DFT results

hybrid DFT (HSE06) gives an iron interstitial defect in α-Al2O3 (+1 charge state, S = 3/2, near-Ci symmetry) a net spin on all the Al atoms of -0.03 electrons, a net spin on all the Fe atoms of 2.78 electrons and a net spin on all the O atoms of 0.25 electrons.

DD-PBE0 on HSE06 geometries gives a nitrogen antisite on the aluminum site in AlN (Q = +1, S = 1/2, point group ~Cs) a net spin on all the Al atoms of 0.10 electrons and a net spin on all the N atoms of 0.90 electrons.